At the HSE06, as a correction to r²SCAN level, the double perovskite Sr<sub>2</sub>ScNbO<sub>6</sub> (001) surface [P2<sub>1</sub>/c] (remark: from the mean of two faces 1.9 eV apart; about 1.5 eV more on a face of like energy) shows a HSE06 electron affinity of 1.27 eV and a HSE06 ionisation potential (IP) for the lowest-energy facet of 5.90 eV.

At the r²SCAN, against HSE06's band edges level, a Rh-on-Ti substitution in Zr<sub>2</sub>TiO<sub>6</sub> [P4<sub>2</sub>/mnm] shows a donor energy level below the bottom of the conduction band of 3.04 eV, an acceptor transition level relative to the valence band maximum of 1.76 eV and a deepest defect level measured from the nearest band edge of 1.76 eV.

At the r2SCAN meta-GGA level, Sc<sub>3</sub>TiN<sub>4</sub> [R-3m] shows a computed bandgap of 0.00 eV.

According to r²SCAN+rVV10, scheelite-type SrMoO<sub>4</sub> [I4<sub>1</sub>/a] has a density of 4.76 g/cc, an energy relative to competing phases of -245 meV/atom and a cohesive energy of the solid of 6.01 eV/atom. As measured, it has a density of 4.662 g/cm³ (298 K).